Calculated properties

| formula | space group | case | method | remark | surface energy [J/m²] |
|---|---|---|---|---|---|
| In8Cu7AgTe16(100) | I-4, tetragonal | - | DFT (r2SCAN) | - | 0.34 |
| GaIrLi2(110) | F-43m, cubic | - | DFT (r2SCAN) | - | 1.16 |
| HgTa2O6 | Pbcn | (021) surface | r²SCAN+rVV10 | perhaps lowered by a distortion | 1.04 |
| Mo4N3(001) | Imm2, orthorhombic | - | DFT (r2SCAN) | perhaps lowered by a distortion | 1.27 |
| ilmenite-type MnCoO3(01-12) | - | - | DFT (r2SCAN) | - | 1.30 |
| chalcopyrite SnMgAs2(100) | - | - | DFT (r2SCAN) | - | 0.74 |
| Ga2Te3(010) | Cc, monoclinic | - | DFT (r2SCAN) | - | 0.31 |
| Mg15NbSi16O48 | Cm | (11-1) surface | DFT (r2SCAN) | perhaps lowered by a distortion | 0.92 |
| Ag2PbHgSe3S | Cm | (110) surface | r²SCAN+rVV10 | - | 0.37 |
| TlGe3SbTe5 | Cm | (101) surface | r²SCAN+rVV10 | - | 0.33 |
| AgBaP(10-11) | P63/mmc, hexagonal | - | DFT (r2SCAN) | - | 0.71 |
| BaTi2As2O | P4/mmm | (103) surface | DFT (LDA) | - | 1.03 |
| Pt4Ba3Sb4(017) | Immm, orthorhombic | - | r²SCAN+rVV10 | - | 0.80 |
| NiMn2(100) | Pnma, orthorhombic | - | DFT (r2SCAN) | - | 2.10 |
| Au3Pd2Ca(21-30) | P6/mmm, hexagonal | - | DFT (r2SCAN) | - | 1.08 |
| Zr5Mg2O12(10-4) | P-1, triclinic | - | DFT (r2SCAN) | - | 1.15 |
| realgar (As4S4) | P21/c, monoclinic | (11-1) facet | r²SCAN+rVV10 | - | 0.21 |
| chalcopyrite CdSiAs2(101) | - | - | DFT (r2SCAN) | - | 0.77 |
| SnCu8(110) | I4/mmm, tetragonal | - | DFT (r2SCAN) | - | 1.27 |
| Co2FeEr2(130) | Cmce, orthorhombic | - | DFT (r2SCAN) | - | 1.57 |
| Mn5Si3-type Y5Si3(11-22) | - | - | DFT (r2SCAN) | - | 1.25 |
| AuRuSc2(111) | Fm-3m, cubic | - | r²SCAN+rVV10 | - | 1.80 |
| AgSbSe2(015) | Pnma, orthorhombic | - | r²SCAN+rVV10 | - | 0.34 |
| InZnPt6(110) | Fm-3m, cubic | - | DFT (r2SCAN) | - | 1.64 |
| Sn4CuPt2(01-12) | R-3m, rhombohedral | - | r²SCAN+rVV10 | perhaps lowered by a distortion | 0.68 |
| ZnXe7I8F56(13-1) | C2/m, monoclinic | - | r²SCAN+rVV10 | - | 0.16 |
| Pt2B(10-10) | P63/mmc, hexagonal | - | DFT (r2SCAN) | - | 1.21 |
| ScMnGe | Pnma | (101) surface | DFT (r2SCAN) | - | 1.47 |
| Ni2Pt3 | P-1 | (100) surface, no spin | DFT (r2SCAN) | - | 1.80 |
| TiTe3(001) | P21/m, monoclinic | - | optB86b-vdW | - | 0.24 |
| CuZn2InS4 | I-4 | (103) surface | DFT (r2SCAN) | - | 0.65 |
| Au13Pd3(011) | Amm2, orthorhombic | - | DFT (r2SCAN) | - | 1.15 |